Simulation summary

| crystal | symmetry | method | energy of mixing from LiCa4GaAs4 and LiSr4GaAs4 in the Cm structure [meV/atom] |
|---|---|---|---|
| LiSr$_3$CaGaAs$_4$ | Cm, no. 8 | GGA-PBE | -12.67 |